| Compound | Space group | Case | Theory | Volume per atom [Å^3/atom] |
|---|---|---|---|---|
| CdLa2MnO6 | #146 | ordering with R3 symmetry, 57% of pairs unlike | DFT-r2SCAN | 13.3 |
| FePt3Ni12 | P4/mmm | at 4 GPa | DFT-PBEsol | 11.2 |